compound & symmetry & system & method & result & experimental value \\
\hline
Al3WB8 & R-3m, No. 166 & - & DFT-r2SCAN & formation energy -0.10 eV per atom & - \\
K3BC2N2 & Cm, No. 8 & - & DFT-r2SCAN & density 1.78 g/cm³; energy above competing phases 294 meV/atom; cohesive energy 4.44 eV/atom & - \\
AlKSiO4 & I-4, No. 82 & - & DFT-r2SCAN & density 2.47 g/cm³; energy above competing phases 29 meV/atom; cohesive energy 5.92 eV/atom & AlKSiO4 (phase not stated): density = 2.5 g/cm³ \\
TlBiSe2 & R-3m & gap: HSE06, wavelength: 589, thickness: 500 & r2SCAN with independent particles and HSE06's gap & electronic permittivity by independent particles 15.61 & - \\